First-principles data

## initially bare TiN(100), then modified (N replaced by O: 1.4 per nm²), recoil ejection of TiO from the surface, kick along the outward normal to the group TiO as a whole with ligands that it shared with its neighbours, which has 4 Ti-N and 4 O-Ti bonds to the surface and whose Ti lies 0.20 Å below the highest atom, 0.71 nm² cell at 0 K, one trajectory after a recoil of 11.17 eV
r²SCAN molecular dynamics results
max. TiO restoring force: 5.13 eV/Å
outward normal displacement Δz of TiO at the force maximum: 1.56 Å
emission angle θ with respect to the surface normal as the TiO comes clear: 22 degrees
translational kinetic energy of TiO parallel to the surface at the moment of escape: 0.11 eV
KE_rot + KE_vib of TiO as it clears the surface: 0.51 eV
kinetic energy in the slab upon escape of the TiO species: 0.71 eV